Calculated properties

According to r²SCAN, the Ru2VNb(110) surface (P4/mmm, No. 123) (4.1 Å slab) has an E_surf of 2.75 J m⁻².
At the LDA level, the Ti5Sb(100) surface (Cmmm, No. 65) (12.0 Å slab) (remark: doubtful: it includes the strain energy of another functional's geometry) shows an E_surf of 1.86 J m⁻².